DFT results

Formula  Case  Method  Mean Born effective charge of Sn [e]  Mean Born effective charge of Hf [e]  Mean Born effective charge of Zr [e]  Mean Born effective charge of O [e]
Sn-substituted Pca2₁ Hf0.5Zr0.5O2, 6.25% of cation sites  (111) film, biaxial strain ε = +2%, one quasi-random cation arrangement in a Hf15Zr15Sn2O64 cell  r2SCAN+rVV10  4.50  5.24  5.31  -2.61